Calculations on a substitutional vanadium impurity at the Hf site in hexagonal HfTaB4 (#191) (1/4 substitution) with BEEF-vdW yield an average DOS within approximately ±0.4 eV of the Fermi level of 0.300 states/eV per atom, a spin polarisation of the electronic states near the Fermi level of 4.65 %, a net spin magnetization integrated over the cell of 0.719 μB and a largest on-site spin moment of 0.576 μB.
With N12, we obtain for a substitutional Cr impurity at the Nb site (CrNb) (site 1 of 3) in trigonal Nb3MoAl2C2 (#156) (1/12 substitution) an average DOS within approximately ±0.4 eV of the Fermi level of 0.448 states/eV per atom.